We ran DFT-r2SCAN on the point defect Mo_Al in NiAs-type aluminium phosphide (1 of 24 replaced) and found that its density of electronic states g(E) within roughly 0.4 eV on either side of the Fermi level is 0.140 states/eV per atom, its spin polarization around the Fermi energy is 19.23 %, its net spin magnetic moment per cell is 2.65 Bohr magnetons and its maximum site-projected spin moment is 1.742 Bohr magnetons.
When trigonal Hf2Ni4ZnGa (P-3m1, trigonal) is calculated with r2SCAN+rVV10, the calculated bandgap is 0.00 eV.
We ran DFT-PBEsol on rhombohedral Ga7N4P3 (R3m, rhombohedral) and found that its G_VRH is 63.49 GPa, its Hill-averaged Young's modulus is 161.7 GPa, its elastic stiffness coefficient c11 is 202.5 GPa, its elastic stiffness coefficient c12 is 72.59 GPa and its elastic stiffness coefficient c13 is 65.10 GPa.
When a neutral In-on-Rh antisite (site 1 of 3) in Ca2Rh4InGa3 (P-4m2) (30-atom cell, from the pure elements) is calculated with DFT-PBEsol, the formation energy is 1.47 eV.
We ran mBEEF on hexagonal La3AuAl3Si2 (P-62m, hexagonal) (remark: doubtful: it includes the strain energy of another functional's geometry) and found that its heat of formation is -0.69 eV atom⁻¹.
When L12 TiPt3 is calculated with DFT-PBEsol, the density of electronic states g(E) within roughly 0.2 eV on either side of the Fermi level is 0.418 states/eV per atom and the average electron speed at the Fermi level is 2.608 10⁵ m/s.
We ran DFT-r2SCAN on tetragonal Ta2Ni9Al (P4/mmm, tetragonal) and found that its density of electronic states g(E) within roughly 0.4 eV on either side of the Fermi level is 0.794 states/eV per atom.
We ran DFT-PBEsol on tetragonal Ni5CuAl4 (P4/mmm, tetragonal) (remark: without LO-TO splitting) and found that its highest Γ-point phonon frequency is 371 1/cm.